Formula	System	Method	Remark	Energetically favoured charge state with E_F at the top of the In₀.₅Ga₀.₅As valence band [e]	Charge state with the lowest formation energy for E_F at the CBM of In₀.₅Ga₀.₅As [e]
O_As near the interface of Al₂O₃ on In₀.₅Ga₀.₅As(001) with As termination	9.4 Å into the In0.5Ga0.5As from interface 2, the lower As-terminated (001) face of In0.5Ga0.5As against Al2O3, at a site bonded to 2 Ga + 2 In	TASK	one site in one model; shallow levels aren't counted	1	-1